{"compound": "Rh₂Zr₄Te₁₃", "space_group": "C2/m, #12", "method": "r2SCAN+rVV10", "ΔHf [eV atom⁻¹]": -0.72}
{"compound": "Ca₈Ti₈Te₇SO₄₈", "space_group": "P312, #149", "method": "r2SCANh", "magnetic moment per atom [μB per atom]": 0.00}
{"compound": "YZnPO", "space_group": "R-3m, #166", "method": "HSE06", "calculated smallest valence-to-conduction band separation at the same k-point [eV]": 2.09, "calculated Eg (with SOC) [eV]": 2.02}
{"compound": "Rh₃SnB", "space_group": "I4/mcm, #140", "system": "(001) surface plane", "method": "r²SCAN", "surface energy [J m⁻²]": 1.64}
{"compound": "PbSb₂Te₄", "space_group": "R-3m, #166", "method": "HSE06", "calculated E_gap [eV]": 0.62}
{"compound": "V₆MnSi", "space_group": "Pm-3, #200", "method": "r²SCAN", "volume [Å^3/atom]": 12.8}
{"compound": "Sn₅Se₆", "space_group": "R-3m, #166", "system": "(0001) surface plane, slab: large", "method": "the study of adsorption in HSE06 (starting from r2SCAN+rVV10's structures)", "ΔE_ads(CO) at the HSE06 level [eV]": -0.01}
{"compound": "La₂AuSi₃", "space_group": "Fmmm, #69", "system": "neutral gold-site vacancy", "method": "r²SCAN", "change in net spin moment caused by a single vacancy [μ_B]": 0.00}
{"compound": "Tb4HgS2", "space_group": "R-3m", "method": "r²SCAN", "shear modulus [GPa]": 31, "tensile modulus [GPa]": 82}
{"compound": "B20 FeSi", "method": "r2SCANh", "volume [Å^3/atom]": 11.1}
{"compound": "ordered PbZr₀.₆Ti₀.₄O₃", "space_group": "Cm, #8", "system": "substitutional cobalt impurity at the titanium site", "method": "the study of a defect (r2SCAN, against HSE06's band edges)", "ΔHf of the defect at EF = E_VBM + Eg/2 in its most favorable growth limit [eV]": 0.32}
{"compound": "Ca₄HfN₄", "space_group": "P-1, #2", "method": "HSE06", "Nv*K* for holes (HSE06)": 1.3, "mh* in the lightest direction (HSE06) [m₀]": 1.46, "largest eigenvalue of the HSE06 hole effective mass tensor [m₀]": 9.18, "smallest HSE06 direct gap between the top two valence bands near the band edge [eV]": 0.10, "assured hole Fermi surface complexity factor (HSE06)": 1.3, "assured m*_DOS,h (HSE06) [m₀]": 2.63}